formula	case	functional	remark	reaction energy (electronic) [eV]	reaction free energy ΔG(T = 200 °C, pi = 1 bar for each gas) [eV]	reaction free energy ΔG(T = 300 °C, pi = 1 bar for each gas) [eV]	reaction free energy ΔG(T = 400 °C, pi = 1 bar for each gas) [eV]
reaction Ir(C2H4)2(acac)(g) + 1/6 Zn(C2H5)2(g) → Ir(s) + 1/6 Zn(g) + 2 C2H4(g) + 11/6 C2H2(g) + 2 CO(g) + 5/2 H2(g)	acac: acetylacetonate	RPBE//rev-vdW-DF2	this method missed its lab check, putting depositions too far uphill	6.42	0.34	-0.73	-1.80
reaction Mo(acac)3(g) + 15/4 CH3OH(g) → Mo(s) + 39/4 CO(g) + 9 CH4(g)	acac: acetylacetonate	r²SCAN+rVV10//rev-vdW-DF2	this method missed its lab check, putting depositions too far uphill	8.00	-3.08	-5.12	-7.13
reaction Ru(C6H6)(chd)(g) + 24 N2O(g) → Ru(s) + 12 CO2(g) + 7 H2(g) + 24 N2(g)	chd: 1,3-cyclohexadiene	r²SCAN+rVV10//rev-vdW-DF2	this method missed its lab check, putting depositions too far uphill	-57.06	-71.49	-74.03	-76.62
the reaction Cu(dmap)2(g) + 2 Al(CH3CH(CH2)CH3)3(g) → CuAl2(s) + Hdmap(g) + CH3N(CH3)CH2C(CH3)O(g) + 6 CH3C(CH2)CH3(g) + 3 H2(g)	Hdmap: 1-dimethylamino-2-propanol, dmap: 1-dimethylamino-2-propoxide	optB88-vdW//rev-vdW-DF2	this method missed its lab check, putting depositions too far uphill	3.48	-3.40	-4.64	-5.88
reaction 5 MoO2Br2(g) + 18 SiHCl3(g) + 18 H2(g) → Mo5Si3(s) + 5 SiBr2(g) + 10 SiO(g) + 54 HCl(g)	-	optB88-vdW//rev-vdW-DF2	this method missed its lab check, putting depositions too far uphill	57.72	37.20	33.09	29.02
the reaction RhCl(PF3)2(g) + O2(g) → Rh(s) + 2 POF3(g) + 1/2 Cl2(g)	-	RPBE//rev-vdW-DF2	this method missed its lab check, putting depositions too far uphill	-4.15	-4.24	-4.26	-4.27
reaction Ti(N(CH3)2)3Cp(g) + 2 SiH2Cl2(g) → TiSi2(s) + CpH(g) + 3 CH3NCH2(g) + H2(g) + 4 HCl(g)	-	r²SCAN+rVV10//rev-vdW-DF2	this method missed its lab check, putting depositions too far uphill	7.86	3.29	2.45	1.62
reaction WCl6(g) + 5 SiH3CH3(g) → WSi2(s) + 3 SiCl2(g) + 15/2 H2(g) + 5 CH3(g)	-	optB88-vdW//rev-vdW-DF2	this method missed its lab check, putting depositions too far uphill	10.85	3.82	2.56	1.29